Task: estimate the r2SCAN meta-GGA result for a Si dangling bond (backed by three C) with added NH2 near the interface of SiO2 on the polar faces of 4H-SiC (0.8 Å into the 4H-SiC from interface 1, the Si face, (0001), of 4H-SiC against SiO2) (remark: one site in one model; shallow levels aren't counted; a lower structure may be missing; the passivant also bonds to other atoms).
Answer: stable charge state across the 4H-SiC band gap 0.00 e